Computed values

amorphous In-Ga-O with In:Ga = 1:2, O atom (bonded to 2 In and 1 Ga; 2.95 Å from the defect) at interstitial H (charge +1; as a hydroxyl; nearest metals Ga at 2.3 Å, Ga at 2.4 Å, In at 2.8 Å, Ga at 3.0 Å and Ga at 3.0 Å) | DFT-r2SCAN (remark: such values missed their lab check; a learned potential made the glass) | C_Q(¹⁷O) -4.48 MHz | η (EFG) 0.89
amorphous Ga-Zn-O with Ga:Zn = 2:1, O atom (neighbours Ga at 1.82 Å (which has 4 O), Zn at 1.87 Å (4 O), Zn at 2.02 Å (4 O); 3.33 Å from the defect) at an O vacancy holding one H (charge -1; as H on metal; the missing O was bonded to 3 Ga; nearest metals Ga at 1.2 Å, Ga at 1.8 Å, Ga at 2.8 Å, Ga at 2.9 Å and Zn at 3.5 Å) | HSE06 on r2SCAN geometries (remark: such values missed their lab check; a learned potential made the glass; metals trap two of the electrons) | C_Q(¹⁷O) 5.28 MHz | η (EFG) 0.66
amorphous Ga-Zn-O with Ga:Zn = 5:1, O atom (bonded to 3 Ga; 3.14 Å from the defect) at an O vacancy with two H 2.7 and 4.2 Å away (charge +2; as one H on metal and a hydroxyl; the missing O was bonded to 3 Ga; the metals nearest to the vacant site are Ga at 2.0 Å, Ga at 2.1 Å, Ga at 2.4 Å, Ga at 2.8 Å and Ga at 3.4 Å) | HSE06 on r2SCAN geometries (remark: such values missed their lab check; a learned potential made the glass) | C_Q(¹⁷O) 4.66 MHz
amorphous In-Ga-O with In:Ga = 2:1, O atom (bonded to 4 In at 2.17 to 2.29 Å), pristine structure from quench run 7 | HSE06 on r2SCAN geometries (remark: such values missed their lab check; a learned potential made the glass) | C_Q(¹⁷O) -2.23 MHz
amorphous Ga-Zn-O with Ga:Zn = 1:1, O atom (bonded to 1 Ga and 3 Zn at 1.93 to 2.16 Å), pristine structure from quench run 8 | HSE06 on r2SCAN geometries (remark: such values missed their lab check; a learned potential made the glass) | C_Q(¹⁷O) 4.55 MHz
amorphous In-Ga-Zn oxide (In:Ga:Zn = 2:3:1), O atom (bonded to 2 In, 1 Ga and 1 Zn; 3.47 Å from the defect) at interstitial H (charge +1; as a hydroxyl; nearest metals Ga at 2.3 Å, In at 2.6 Å, In at 2.7 Å, In at 2.9 Å and In at 2.9 Å) | LAK on r2SCAN geometries (remark: such values missed their lab check; a learned potential made the glass) | C_Q(¹⁷O) -2.41 MHz
amorphous In-Zn-O with In:Zn = 1:2, O atom (bonded to 1 In and 3 Zn; 3.86 Å from the defect) at interstitial H (charge -1; as a hydroxyl; nearest metals Zn at 2.2 Å, Zn at 2.2 Å, Zn at 2.6 Å, In at 2.7 Å and In at 2.9 Å) | LAK on r2SCAN geometries (remark: such values missed their lab check; a learned potential made the glass; it may ionize in a larger cell; metals trap two of the electrons, and in HSE06 such forms are almost never as stable as charge +1) | C_Q(¹⁷O) -1.10 MHz
amorphous In-Zn oxide (In:Zn = 2:1), O atom (bonded to 3 In at 2.07 to 2.18 Å), defect-free, quenched sample 6 | DFT-r2SCAN (remark: such values missed their lab check; a learned potential made the glass) | C_Q(¹⁷O) 1.68 MHz | η (EFG) 0.89
amorphous In-Ga-O with In:Ga = 1:5, O atom (bonded to 1 In and 2 Ga; 3.74 Å from the defect) at an O vacancy holding two H (charge 0; as two H on metals; the missing O was bonded to 3 Ga; nearest metals Ga at 1.9 Å, Ga at 2.0 Å, Ga at 2.1 Å, Ga at 3.7 Å and Ga at 3.9 Å) | DFT-r2SCAN (remark: such values missed their lab check; a learned potential made the glass) | C_Q(¹⁷O) 6.07 MHz | η (EFG) 0.40
amorphous Ga-Zn-O with Ga:Zn = 1:5, O atom (bonded to 4 Zn; 3.50 Å from the defect) at an O vacancy (charge +2; the missing O was bonded to 4 Zn; nearest metals Zn at 2.1 Å, Zn at 2.6 Å, Zn at 2.7 Å, Zn at 2.8 Å and Zn at 3.4 Å) | DFT-r2SCAN (remark: such values missed their lab check; a learned potential made the glass) | C_Q(¹⁷O) -3.11 MHz | η (EFG) 0.18
amorphous indium gallium zinc oxide with an atomic ratio of In:Ga:Zn = 1:4:1, O atom (bonded to 2 Ga and 1 Zn; 2.83 Å from the defect) at an O vacancy (charge 0; the missing O was bonded to 2 Ga and 1 Zn; nearest metals Ga at 1.5 Å, Ga at 1.6 Å, Zn at 2.2 Å, Zn at 3.6 Å and Zn at 3.6 Å) | DFT-r2SCAN (remark: such values missed their lab check; a learned potential made the glass) | C_Q(¹⁷O) 4.66 MHz | η (EFG) 0.40
amorphous In-Ga oxide (In:Ga = 3:1), O atom (bonded to 3 Ga; to 4 Ga without the defect; 3.56 Å from the defect) at interstitial H (charge +1; as a hydroxyl; nearest metals Ga at 2.4 Å, In at 2.6 Å, In at 2.7 Å, In at 2.8 Å and In at 3.1 Å) | LAK on r2SCAN geometries (remark: such values missed their lab check; a learned potential made the glass) | C_Q(¹⁷O) 3.30 MHz